Computed values

lanthanum zinc oxide La4Zn2O (space group I4/mmm), (001) surface, thickness t = 14.6 Å; DFT (r2SCAN); workfunction 2.11 eV